Computed values

With HSE06, we obtain for K2NiF4-type Ba2ZrO4 (under uniaxial strain of +1% in the [001] direction) a calculated band gap of 4.7 eV.
With r²SCAN-L, we obtain for SrTlO6I in P312 an electron effective mass of 0.44 m0.
Calculations on rhombohedral ordered In0.2Al0.8P0.2Sb0.8 in R3m, #160 (using the GaAl4PSb4 cell parameters) with HSE06 yield a calculated lowest direct bandgap of 0.370 eV.
With EAM (force field), we obtain for tetragonal Co-Pt-Cu compound Co4Pt5Cu in P4/mmm, #123 (remark: without LO-TO splitting) an ω_max(Γ) of 245 cm-1.
With r²SCAN+D3(BJ), we obtain for monoclinic CH7N7O4 in Pc, #7 (external pressure of 4 GPa) an electron effective mass of 3.07 m0.
With evGW0@PBEsol, we obtain for trigonal LiIrS2 (lithium iridium sulfide) in P-3m1, #164 a calculated band gap of 1.8 eV.
Calculations on tetragonal Mn-Ni compound MnNi3 in I4/mmm, #139 with r²SCAN (remark: doubtful) yield a heat of formation of -0.2 eV/atom.
With AM05, we obtain for orthorhombic FeNi7B4 (iron nickel boride) in Cmm2, #35 (+4.5% [001]/[010] shear strain) a magnetic moment of 0.1 Bohr magnetons per atom.